DFT results

## monoclinic HfO2 (space group P21/c), interstitial N, net spin 0 μB at charge -1 and 1 μB at charge -2
DD-r2SCAN results
remark: a lower electronic state was found; one charge is never the lowest (negative U); one vibration describes it poorly; the host also self-traps holes; such barriers missed their lab check, and real ones can be far lower
classical capture barrier from the configuration-coordinate curves (hole capture at charge -2): 0.83 eV

## α-quartz SiO₂(0001) with a geminal silanol surface concentration of 9.7 × 10¹⁴ cm⁻², C atom (bonded to 3 H and Al; one of 3 alike) of intact adsorbed AlMe3, areal coverage of 0.70 per square nanometer
r2SCAN ΔSCF on r2SCAN+rVV10 geometries results
remark: its lab check passed, but had no case like this
core-level C 1s binding energy (from the vacuum level of the adsorbate-free surface, calibrated to one measured line): 288.30 eV

## neutral Al atom interacting with a neutral Cs atom in vacuum, lowest-energy state found, μ > 0 for Cs(δ+) polarity
scalar-relativistic r2SCAN results
dipole moment (1.2 Å apart): 4.96 D
dipole moment (1.3 Å apart): 4.98 D
dipole moment (1.4 Å apart): 5.19 D
dipole moment (1.5 Å apart): 5.50 D
dipole moment (1.6 Å apart): 5.83 D
dipole moment (1.8 Å apart): 6.34 D

## clean Ru(0001) surface, Cl atom (bonded to Si) of intact adsorbed SiCl2, areal coverage of 0.99 per square nanometer
RPBE ΔSCF on r2SCAN+rVV10 geometries results
remark: not checked against measurements; at best metastable, as a reacted form is lower
core-level Cl 2p3/2 binding-energy shift (relative to Cl bonded to Si in gaseous SiCl2, after adding the adsorbate-free surface's work function): -2.42 eV

## AlSb (space group F-43m), In on Al's site, neutral, 1e20 defects/cm³
PBEsol (partly with r2SCAN force constants) + T-matrix and Boltzmann transport results
remark: the same calculation in r2SCAN missed its lab check
mean phonon-defect scattering rate (0.5 THz): 0.058 ns⁻¹
mean phonon-defect scattering rate (1 THz): 3.2 ns⁻¹
mean phonon-defect scattering rate (1.5 THz): 71 ns⁻¹
mean phonon-defect scattering rate (2 THz): 27 ns⁻¹
mean phonon-defect scattering rate (3 THz): 7.0 ns⁻¹

## clean Cu(111) surface, reaction Mo(MeCp)(CO)2(NO) → Mo(MeCp)(CO)2* + NO* (Mo(MeCp)(CO)2(NO) = dicarbonyl(methylcyclopentadienyl)(nitrosyl)molybdenum), supercell area of 0.88 nm²
rev-vdW-DF2//r2SCAN+rVV10 results
remark: not checked against measurements; a structure isn't fully relaxed
reaction energy (from the separated reactants to the adsorbed products): -0.70 eV

## conversion of AlBr* + H* to Al* + HBr* over the tungsten (110) surface
RPBE//rev-vdW-DF2 results
remark: probably too high; no saddle, and the path may rise further; the top lies below the separated reactants or products
energy of the proposed path's top above the separately adsorbed reactants: 2.39 eV

## Ru(0001) surface covered by disordered RuO₂ with 3.8 OH/nm² (Ru native-oxide model), reaction O-[C3H9Si]* + Ru(EtCp)2 → O-Ru(EtCp)* + [C3H9Si]EtCp (Ru(EtCp)2 = bis(ethylcyclopentadienyl)ruthenium) at a full inhibitor layer of (dimethylamino)trimethylsilane (bound by SiMe3(NMe2) + H* → SiC3H9* + C2H7N; 2.5 per nm²), less one molecule per cell,, supercell area of 1.57 nm²
r2SCAN+rVV10 results
remark: not checked against measurements; a structure isn't fully relaxed; from a constrained structure, not a true saddle; one patch of a glass that a learned potential made; other bonds change too
transition-state energy (relative to the separated reactants): 2.85 eV
activation barrier (from the adsorbed state): 3.76 eV

## neutral Na atom interacting with a neutral As atom in vacuum, lowest-energy state found, μ > 0 for As(δ+) polarity
scalar-relativistic r2SCAN results
dipole moment (1.1 Å apart): -5.02 D
dipole moment (1.2 Å apart): -5.11 D
dipole moment (1.3 Å apart): -5.15 D
dipole moment (1.4 Å apart): -5.17 D
dipole moment (1.5 Å apart): -5.20 D
dipole moment (1.6 Å apart): -4.47 D

## wurtzite aluminum nitride, O–O complex (O(N)–O(N)), lowest-energy configuration for each charge state
r2SCAN results
remark: the pair may not be bound; not checked against measurements
transition level above valence band (+2/0): 3.74 eV
pressure coefficient of the transition level's height above the valence band (+2/0): 19 meV/GPa
pressure coefficient of the transition level's depth below the conduction band (+2/0): 23 meV/GPa

## O-site F in amorphous In-Ga mixed oxide ([In]:[Ga] = 1:5), O site, d(Ga–O) = 1.80, 1.85, 1.95 Å in the defect-free cell, E_F = E_CBM, chemical potentials from ½F₂ and ½O₂
HSE06 (relaxed in HSE06) results
remark: a learned potential made the glass; not checked against measurements; one site in one model
formation energy (charge +1): 0.08 eV
formation energy (charge -1): 0.21 eV

## epitaxial Cu strained to the in-plane lattice of Al(100)
r2SCAN+rVV10 results
biaxial misfit strain (positive if stretched) (against its own fcc (100)): 12.0 %
biaxial misfit strain (positive if stretched) (against bcc (100) at the same volume per atom): -0.2 %

## the reaction H2* → 2 H* on Si-terminated CoSi2(111) precovered with 2.0 Co(Cp) per nm², 1.49 nm² cell
harmonic transition-state theory on r2SCAN+rVV10//rev-vdW-DF2 results
remark: the same calculation in rev-vdW-DF2 missed its lab check on clean surfaces' barriers
log10 of the forward rate constant in s⁻¹ (200 °C): 2.3
log10 of the forward rate constant in s⁻¹ (300 °C): 3.8
log10 of the forward rate constant in s⁻¹ (400 °C): 4.9
log10 of the backward rate constant in s⁻¹ (300 °C, per site at unit coverages): -0.8
log10 of the reaction probability per collision from the gas (300 °C, if the layer doesn't block it): -9.0

## SiI4 adsorbed on bare NiSi(010), in the setting Pnma, whose b is the shortest axis, coverage 0.89 per nm², intact
r2SCAN+rVV10 results
remark: partly dissociated, with a bond stretched by over 18%; the thin slab distorts; the surface is metastable, as it has a lower form; at best metastable, as a reacted form is lower in r2SCAN+rVV10
net Bader charge on the adsorbate: -0.61 e
work function change on adsorption: -0.24 eV

## the Σ9 (221)[1-10] symmetric tilt grain boundary in rock-salt ZrN
r2SCAN results
radius of the largest interstitial hole, to the nearest nucleus: 2.23 Å

## clean Mo(110) surface, surface Mo atom (bonded to H and 10 Mo, and to Si of the adsorbate; level with the adsorbate-free surface's top heavy atom; one of 2 alike) beside reacted SiH2 (split into SiH (on Mo) and H (on Mo)), areal coverage of 0.89 per square nanometer
r2SCAN+rVV10 results
remark: other products may be lower
bond length Mo-H: 1.93 Å
shortest bond length Mo-Mo: 2.68 Å
longest bond length Mo-Mo: 3.30 Å
bond length Mo-Si (to the adsorbate): 2.49 Å

## gaseous Ge(SH), name: (sulfanyl)germanium
PBE0-D3(BJ)//ωB97X-D3(BJ) results
remark: not checked against measurements
vertical ionization energy: 7.44 eV
adiabatic ionization energy: 7.39 eV
vertical electron affinity: 0.84 eV
adiabatic electron affinity: 1.01 eV
anion vertical detachment energy: 1.13 eV

## H-terminated Si(100)-(2×1) (one H per dimer atom), ordered monolayer of the alkene C13H27N (Si-H* + R-CH=CH2 → Si-CH2CH2R*, R = 11-aminoundecyl), packing density 3.38 molecules/nm², 2 per supercell
rev-vdW-DF2 results
remark: this kind of calculation missed its lab check; such changes were mostly too negative
change in work function on coating (the step in the vacuum level, with no band bending): -1.39 eV

## reduced-density amorphous InGaZnO₄ (ρ = 5.24 g cm⁻³), O vacancy holding one H (charge 0; as H on metal; the missing O was bonded to 2 In and 2 Zn; nearest metals In at 2.1 Å, Zn at 2.4 Å, In at 2.4 Å, Zn at 2.6 Å and Ga at 4.1 Å)
LAK on r2SCAN geometries results
remark: not checked against measurements; a learned potential made the glass; this form is never the stable one in HSE06
standard deviation of the whole ESR pattern from In, Ga and H hyperfine splittings: 559.1 mT
standard deviation of the whole ESR pattern from In, Ga and H hyperfine splittings (without the nucleus that adds most): 90.6 mT
participation ratio of the spin (as a share of a cell of about 170 atoms): 0.038

## rutile SnO2 (space group P42/mnm), interstitial H, charge +1, atom: O with 1 H at 0.99 Å and 3 Sn at 2.19 to 2.21 Å, 1.0 Å from the defect
PBEsol ΔSCF on r2SCAN geometries results
remark: such values missed their lab check
core-level O 1s binding-energy shift (relative to the perfect crystal): 2.39 eV

## α-aluminum oxide (space group R-3c, No. 167), As substituting for Al (As(Al))
DD-RSH-CAM results
remark: a further charge may be stable
highest stable charge: 2 e
lowest stable charge: -4 e

## the gas-phase dissociation GeH2Cl2 → GeHCl2 + H
r2SCAN-D4//ωB97X-D3(BJ) results
remark: not checked against measurements
bond dissociation energy at 0 K: 3.26 eV

## an isolated pair of neutral P and Ge atoms, lowest electronic state found, head-on collision, by centre-of-mass energy
scalar-relativistic CCSD(T) results
remark: not checked against measurements
distance of closest approach (at 1000 eV): 0.4917 Å
distance of closest approach (at 3000 eV): 0.3253 Å

## Al(CH₃)ClF adsorbate on Al₃Ta(110), Al-terminated
RPBE//rev-vdW-DF2 results
remark: the same calculation in rev-vdW-DF2 missed its lab check
adsorption energy (negative if bound): -1.29 eV
formation energy (against Al(s), CH4(g), HCl(g), HF(g) and H2(g)): -2.94 eV